Simulation summary

near-interfacial C DB (three back bonds to Si) with added Cl in a stack of Al2O3 on (0001)-face 4H-SiC, 1.0 Å into the 4H-SiC from interface 2, the C face, (000-1), of 4H-SiC against Al2O3 / HISS (remark: one site in one model; the site was built around H, so may be tight; a lower structure may be missing; includes a wider rearrangement of the stack; involves a charge that breaks a bond of the interface's own; not checked against measurements) / binding energy (positive if bound) relative to a free Cl atom (Fermi level at mid-gap of 4H-SiC): 3.41 eV
(Bi, F) co-doped rutile TiO2 with 1 Bi replacing Ti and 1 F replacing O in 16 formula units, lowest arrangement found, stress-free, space group Fmm2, the ideal rutile cell's axes a ≤ b / DFT-LDA (remark: not checked against measurements; the rutile cell can't hold a distortion that may lower it; functionals disagree on whether it's polar; the cell is polar, so this may be a frozen ferroelectric's response; undoped rutile TiO2 comes out much too soft; includes local shifts around the defects) / ionic polarization from formal charges: 8.6 μC/cm²